Calculated properties

According to r2SCAN ΔSCF on r2SCAN+rVV10 geometries, a surface Al atom (bonded to 4 O; 2.4 Å below the adsorbate-free surface's top heavy atom) beside reacted InMe3 (split into C2H6In (on O) and CH3 (on Al)) on bare amorphous Al2O3 (coverage 0.90 per nm²) (remark: its lab check passed, but had no case like this; one small patch, and a learned potential made the glass; other products may be lower) has a ΔE_B(Al 2p3/2) relative to the substrate line of 0.32 eV, an Al 2p3/2 CLS in the initial-state approximation, relative to the substrate peak of 0.28 eV and a final-state (screening) contribution to the Al 2p3/2 binding energy shift from the substrate line of 0.04 eV.